Simulation summary

Q: What does DFT (r2SCAN) give for the (0001) surface of Al4Si4C7 (space group R-3m)?
A: The ionization energy is 3.45 eV.

Task: estimate the DFT (r2SCAN) result for the Mn2O5P(001) surface (space group C2/c).
Answer: ionization energy 5.34 eV